DFT results

r²SCAN predicts that a Zn atom (bonded to 4 O; 3.46 Å from the defect) at interstitial H (charge +1; as a hydroxyl; nearest metals In at 2.5 Å, In at 2.6 Å, In at 2.8 Å, In at 2.9 Å and Ga at 3.1 Å) in amorphous In-Ga-Zn oxide (In:Ga:Zn = 2:3:1) (remark: such values missed their lab check; a learned potential made the glass) has a ⁶⁷Zn quadrupole coupling constant (C_Q) of -32.9 MHz and an asymmetry η_Q of the quadrupole coupling tensor of 0.42.
HSE06 on r2SCAN geometries gives a Zn atom (bonded to 4 O at 1.94 to 2.04 Å) in amorphous In-Zn oxide (In:Zn = 1:2) (defect-free, quenched sample 3) (remark: such values missed their lab check; a learned potential made the glass) a ⁶⁷Zn quadrupole coupling constant (C_Q) of 35.3 MHz.
HSE06 on r2SCAN geometries gives a Zn atom (bonded to 3 O and 1 H; to 4 O without the defect; 1.91 Å from the defect) at an O vacancy holding two H (charge +2; as one H on metal and a hydroxyl; the missing O was bonded to 4 Zn; nearest metals Zn at 1.9 Å, Zn at 1.9 Å, Zn at 2.1 Å, Zn at 3.2 Å and Zn at 3.4 Å) in amorphous In-Zn-O with In:Zn = 1:3 (remark: such values missed their lab check; a learned potential made the glass) a ⁶⁷Zn quadrupole coupling constant (C_Q) of 27.0 MHz.
HSE06 on r2SCAN geometries gives a Zn atom (bonded to 4 O; 3.11 Å from the defect) at an O vacancy (charge +2; the missing O was bonded to 5 Zn; nearest metals Zn at 2.3 Å, Zn at 2.3 Å, Zn at 2.4 Å, Zn at 2.6 Å and Zn at 2.7 Å) in amorphous Ga-Zn-O with Ga:Zn = 1:5 (remark: such values missed their lab check; a learned potential made the glass; includes a lasting rearrangement of the glass) a ⁶⁷Zn quadrupole coupling constant (C_Q) of 13.1 MHz.
r²SCAN predicts that a Zn atom (with a share of the trapped electrons; neighbours O at 1.95, 2.02 and 2.10 Å; nearest metal In at 2.69 Å; 1.61 Å from the defect) at an O vacancy (charge 0; the missing O was bonded to 2 In and 2 Zn; nearest metals Zn at 1.6 Å, In at 1.9 Å, In at 2.4 Å, Zn at 2.6 Å and Ga at 3.3 Å) in In-Ga-Zn oxide (amorphous, 1:1:2 metal atomic ratio) (remark: such values missed their lab check; a learned potential made the glass; the sign means little, as η is near 1) has a ⁶⁷Zn quadrupole coupling constant (C_Q) of -14.6 MHz and an asymmetry η_Q of the quadrupole coupling tensor of 0.89.
r²SCAN gives a Zn atom (neighbours O at 1.90, 1.95 and 2.06 Å; H at 1.66 Å; nearest metal Zn at 2.92 Å; 1.66 Å from the defect) at interstitial H (charge -1; as H on metal; nearest metals Zn at 1.7 Å, Ga at 1.7 Å, Zn at 2.7 Å, Zn at 3.0 Å and Zn at 3.1 Å) in amorphous Ga-Zn-O with Ga:Zn = 1:2 (remark: such values missed their lab check; a learned potential made the glass; usually not the lowest form at this charge; the sign means little, as η is near 1) a ⁶⁷Zn quadrupole coupling constant (C_Q) of -15.9 MHz and an asymmetry η_Q of the quadrupole coupling tensor of 1.
LAK on r2SCAN geometries gives a Zn atom (bonded to 5 O; 3.37 Å from the defect) at interstitial H (charge -1; as H on metal; nearest metals In at 1.9 Å, In at 1.9 Å, In at 3.1 Å, In at 3.3 Å and Zn at 3.4 Å) in amorphous In-Zn-O with In:Zn = 5:1 (remark: such values missed their lab check; a learned potential made the glass; usually not the lowest form at this charge; the sign means little, as η is near 1) a ⁶⁷Zn quadrupole coupling constant (C_Q) of -26.1 MHz.
HSE06 on r2SCAN geometries predicts that a Zn atom (bonded to 4 O; 3.53 Å from the defect) at an O vacancy holding one H (charge -1; as H on metal; the missing O was bonded to 2 Ga and 1 Zn; nearest metals Zn at 1.7 Å, Ga at 1.9 Å, Zn at 2.5 Å, Zn at 3.0 Å and Ga at 3.1 Å) in amorphous Ga-Zn oxide (Ga:Zn = 1:1) (remark: such values missed their lab check; a learned potential made the glass; metals trap two of the electrons; includes a lasting rearrangement of the glass) has a ⁶⁷Zn quadrupole coupling constant (C_Q) of 17.9 MHz.
HSE06 on r2SCAN geometries gives a Zn atom (bonded to 4 O at 1.89 to 2.00 Å) in amorphous In-Ga-Zn oxide (In:Ga:Zn = 2:1:1) (defect-free, quenched sample 8) (remark: such values missed their lab check; a learned potential made the glass) a ⁶⁷Zn quadrupole coupling constant (C_Q) of -16.9 MHz.
r²SCAN predicts that a Zn atom (bonded to 4 O; 3.46 Å from the defect) at interstitial H (charge -1; as a hydroxyl; nearest metals Zn at 2.3 Å, Ga at 2.5 Å, Ga at 3.1 Å, Zn at 3.4 Å and Ga at 3.4 Å) in amorphous Ga-Zn-O with Ga:Zn = 2:1 (remark: such values missed their lab check; a learned potential made the glass; metals trap two of the electrons) has a ⁶⁷Zn quadrupole coupling constant (C_Q) of 12.5 MHz and an asymmetry η_Q of the quadrupole coupling tensor of 0.71.
HSE06 on r2SCAN geometries predicts that a Zn atom (bonded to 4 O; 3.08 Å from the defect) at interstitial H (charge -1; as H on metal; nearest metals Zn at 1.7 Å, Zn at 1.7 Å, Zn at 3.1 Å, Zn at 3.1 Å and Zn at 3.3 Å) in In-Ga-Zn oxide (amorphous, 1:3:6 metal atomic ratio) (remark: such values missed their lab check; a learned potential made the glass; usually not the lowest form at this charge) has a ⁶⁷Zn quadrupole coupling constant (C_Q) of -29.9 MHz.
HSE06 on r2SCAN geometries predicts that a Zn atom (bonded to 4 O; to 5 O without the defect; 2.44 Å from the defect) at an O vacancy (charge 0; the missing O was bonded to 1 In and 2 Zn; nearest metals Zn at 1.7 Å, In at 1.8 Å, Zn at 2.4 Å, In at 3.5 Å and In at 3.5 Å) in amorphous In-Zn-O with In:Zn = 2:1 (remark: such values missed their lab check; a learned potential made the glass; includes a lasting rearrangement of the glass; the sign means little, as η is near 1) has a ⁶⁷Zn quadrupole coupling constant (C_Q) of -24.7 MHz.
LAK on r2SCAN geometries predicts that a Zn atom (bonded to 4 O; 3.12 Å from the defect) at an O vacancy holding one H (charge +1; as H on metal; the missing O was bonded to 4 Zn; nearest metals Zn at 1.9 Å, Zn at 2.0 Å, Zn at 2.1 Å, Zn at 3.1 Å and Zn at 3.1 Å) in amorphous In-Zn-O with In:Zn = 1:5 (remark: such values missed their lab check; a learned potential made the glass) has a ⁶⁷Zn quadrupole coupling constant (C_Q) of 21.7 MHz.
HSE06 on r2SCAN geometries predicts that a Zn atom (bonded to 4 O at 1.88 to 2.14 Å) in In-Ga-Zn oxide (amorphous, 2:1:3 metal atomic ratio) (undefected host, quenched structure no. 3) (remark: such values missed their lab check; a learned potential made the glass) has a ⁶⁷Zn quadrupole coupling constant (C_Q) of -30.4 MHz.
r²SCAN predicts that a Zn atom (bonded to 5 O; 2.73 Å from the defect) at two interstitial H from a split H2 (charge 0; as one H on metal and a hydroxyl; the metals nearest to either H are Zn at 1.6 Å, Ga at 2.4 Å, Zn at 2.5 Å, Ga at 2.6 Å and Zn at 2.7 Å) in low-density non-crystalline InGaZnO4 (mass density 5.53 g/cm³) (remark: such values missed their lab check; a learned potential made the glass) has a ⁶⁷Zn quadrupole coupling constant (C_Q) of -22.2 MHz and an asymmetry η_Q of the quadrupole coupling tensor of 0.74.
r²SCAN predicts that a Zn atom (bonded to 4 O at 1.99 to 2.08 Å) in amorphous In-Ga-Zn oxide (In:Ga:Zn = 1:1:4) (defect-free, quenched sample 6) (remark: such values missed their lab check; a learned potential made the glass) has a ⁶⁷Zn quadrupole coupling constant (C_Q) of 10.7 MHz and an asymmetry η_Q of the quadrupole coupling tensor of 0.77.
LAK on r2SCAN geometries gives a Zn atom (bonded to 4 O; 3.27 Å from the defect) at an O vacancy with one H 2.6 Å away (charge -1; as H on metal; the missing O was bonded to 2 In and 2 Zn; the metals nearest to the vacant site are In at 1.6 Å, In at 1.9 Å, Zn at 2.6 Å, Zn at 2.7 Å and Zn at 2.9 Å) in In-Ga-Zn oxide (amorphous, 5:1:6 metal atomic ratio) (remark: such values missed their lab check; a learned potential made the glass; it may ionize in a larger cell; metals trap two of the electrons, and in HSE06 such forms are almost never as stable as charge +1) a ⁶⁷Zn quadrupole coupling constant (C_Q) of 22.1 MHz.
HSE06 on r2SCAN geometries gives a Zn atom (bonded to 4 O at 1.88 to 2.02 Å) in In-Ga-Zn oxide (amorphous, 3:1:1 metal atomic ratio) (undefected host, quenched structure no. 6) (remark: such values missed their lab check; a learned potential made the glass) a ⁶⁷Zn quadrupole coupling constant (C_Q) of 23.1 MHz.
r²SCAN predicts that a Zn atom (bonded to 4 O; 3.99 Å from the defect) at interstitial H (charge -1; as a hydroxyl; nearest metals Zn at 2.4 Å, Zn at 2.5 Å, Ga at 2.9 Å, Ga at 3.2 Å and In at 3.3 Å) in In-Ga-Zn oxide (amorphous, 3:1:2 metal atomic ratio) (remark: such values missed their lab check; a learned potential made the glass; it may ionize in a larger cell; metals trap two of the electrons, and in HSE06 such forms are almost never as stable as charge +1; includes a lasting rearrangement of the glass; the sign means little, as η is near 1) has a ⁶⁷Zn quadrupole coupling constant (C_Q) of -18.4 MHz and an asymmetry η_Q of the quadrupole coupling tensor of 0.92.
r²SCAN gives a Zn atom (bonded to 4 O at 1.84 to 2.14 Å) in In-Ga-Zn oxide (amorphous, 1:2:1 metal atomic ratio) (undefected host, quenched structure no. 6) (remark: such values missed their lab check; a learned potential made the glass) a ⁶⁷Zn quadrupole coupling constant (C_Q) of -32.8 MHz and an asymmetry η_Q of the quadrupole coupling tensor of 0.65.
LAK on r2SCAN geometries gives a Zn atom (bonded to 4 O; 2.54 Å from the defect) at interstitial H (charge -1; as a hydroxyl; nearest metals Zn at 2.5 Å, Zn at 2.8 Å, In at 2.8 Å, In at 2.8 Å and Zn at 2.8 Å) in In-Ga-Zn oxide (amorphous, 5:1:3 metal atomic ratio) (remark: such values missed their lab check; a learned potential made the glass; it may ionize in a larger cell; metals trap two of the electrons, and in HSE06 such forms are almost never as stable as charge +1; includes a lasting rearrangement of the glass) a ⁶⁷Zn quadrupole coupling constant (C_Q) of 27.0 MHz.
r²SCAN gives a Zn atom (bonded to 5 O at 1.96 to 2.17 Å) in amorphous In-Ga-Zn oxide (In:Ga:Zn = 2:1:2) (defect-free, quenched sample 7) (remark: such values missed their lab check; a learned potential made the glass) a ⁶⁷Zn quadrupole coupling constant (C_Q) of -8.3 MHz and an asymmetry η_Q of the quadrupole coupling tensor of 0.74.
LAK on r2SCAN geometries gives a Zn atom (bonded to 5 O; 2.17 Å from the defect) at an O vacancy (charge +2; the missing O was bonded to 2 Ga and 1 Zn; nearest metals Ga at 2.0 Å, Zn at 2.2 Å, Ga at 2.2 Å, Ga at 2.9 Å and Ga at 2.9 Å) in amorphous In-Ga-Zn oxide (In:Ga:Zn = 1:3:2) (remark: such values missed their lab check; a learned potential made the glass) a ⁶⁷Zn quadrupole coupling constant (C_Q) of -19.0 MHz.